First-principles data

Formula	System	Method	Remark	Result
AlClI3(ads) → AlClI2(ads) + I(ads) on Al-terminated NiAl(100)	-	harmonic transition-state theory on optB88-vdW//rev-vdW-DF2	the same calculation in rev-vdW-DF2 missed its lab check on barriers; an adsorbate has partly split	log10 of the forward rate constant in s⁻¹ at 200 °C 11.9; log10 of the forward rate constant in s⁻¹ at 300 °C 11.9; log10 of the forward rate constant in s⁻¹ at 400 °C 12.0
the reaction Hf(cyclo[CCHCHCHCH])Cp(NH)Cl* → Hf(cyclo[CCHCHCHCH])CpCl* + NH* on Hf/N-terminated HfN(100)	-	harmonic transition-state theory on RPBE//rev-vdW-DF2	-	log10 of the forward rate constant in s⁻¹ at 200 °C -7.1; log10 of the forward rate constant in s⁻¹ at 300 °C -3.6; log10 of the forward rate constant in s⁻¹ at 400 °C -1.2; log10 of the reverse rate constant in s⁻¹ at 300 °C, per site at unit coverages 6.5
bond scission of adsorbed AlH3Cl that gives AlH2Cl* and H* on molybdenum (110)	-	harmonic transition-state theory on RPBE//rev-vdW-DF2	a bond is so stretched that an adsorbate may be little more than its pieces; the path may not begin at the reactant's pose; no saddle was found on the path	log10 of the forward rate constant in s⁻¹ at 200 °C 9.5; log10 of the forward rate constant in s⁻¹ at 300 °C 10.1; log10 of the forward rate constant in s⁻¹ at 400 °C 10.5
surface reaction N2H4* → NH2NH* + H* over Ru(0001) at a Me-amd coverage of 3.1 per nm²	1.59 nm² cell, Me-amd: N,N'-dimethylacetamidinate	harmonic transition-state theory on r2SCAN+rVV10//rev-vdW-DF2	the same calculation in rev-vdW-DF2 missed its lab check on clean surfaces' barriers	log10 of the forward rate constant in s⁻¹ at 200 °C 6.5; log10 of the forward rate constant in s⁻¹ at 300 °C 7.7; log10 of the forward rate constant in s⁻¹ at 400 °C 8.5; log10 of the reverse rate constant in s⁻¹ at 300 °C, per site at unit coverages -1.0
reaction RuCp2* → Ru(Cp)* + (Cp)* on Al-terminated RuAl(100) precovered with 5.0 C2H5 per nm²	slab cell with a surface area of 1.61 nm²	harmonic transition-state theory on rev-vdW-DF2	this method missed its lab check on clean surfaces' barriers; a lower path may have been missed; DFT didn't follow the whole path; may be too fast, as any rise to the separated fragments isn't counted	log10 of the forward rate constant in s⁻¹ at 200 °C -20.2; log10 of the forward rate constant in s⁻¹ at 300 °C -14.7; log10 of the forward rate constant in s⁻¹ at 400 °C -10.7; decadic logarithm of the reactive sticking coefficient at 300 °C in the absence of blocking by the layer -27.4
reaction Ir(MeCp)(cod)* → Ir(cyclo[C(CH2)CHCHCHCH])(cod)* + H* on Ir(111) precovered with 7.4 O per nm²	1.61 nm² cell, cod: 1,5-cyclooctadiene	harmonic transition-state theory on RPBE//rev-vdW-DF2	includes a transfer of charge that depends on the cell, and is probably overstated; may be too fast, as any rise to the separated fragments isn't counted; the reactant is unbound in this method, so this means little	log10 of the forward rate constant in s⁻¹ at 200 °C -4.5; log10 of the forward rate constant in s⁻¹ at 300 °C -1.6; log10 of the forward rate constant in s⁻¹ at 400 °C 0.4
surface reaction SiClI2_ads → SiI2_ads + Cl_ads on tetragonal MoSi2(110) terminated by both Mo and Si atoms	-	harmonic transition-state theory on RPBE//rev-vdW-DF2	-	log10 of the forward rate constant in s⁻¹ at 200 °C 7.2; log10 of the forward rate constant in s⁻¹ at 300 °C 8.1; log10 of the forward rate constant in s⁻¹ at 400 °C 8.8; log10 of the reverse rate constant in s⁻¹ at 300 °C, per site at unit coverages 9.3
reaction Co(acac)2* → Co(CH3C(O)CHC(CH2)O)(acac)* + H* on Si-terminated CoSi2(111) precovered with 2.7 N(CH3)2 per nm²	1.49 nm² cell, acac: acetylacetonate	harmonic transition-state theory on RPBE//rev-vdW-DF2	may be too fast, as any rise to the separated fragments isn't counted; the reactant is unbound in this method, so this means little	log10 of the forward rate constant in s⁻¹ at 200 °C 2.1; log10 of the forward rate constant in s⁻¹ at 300 °C 3.8; log10 of the forward rate constant in s⁻¹ at 400 °C 5.0